First-principles data

crystal  space group  functional  volume per atom [Å^3/atom]
cubic HfZrAl4  F-43m, No. 216  DFT-LDA  17